First-principles data

At the r2SCAN+D4 level, AlSbO3 [R-3] shows a formation energy per atom of -2.41 eV per atom. At the DFT-r2SCAN level, the gadolinium rhodium hydride GdRh5H3 [P31m] shows a formation energy per atom of -0.27 eV per atom.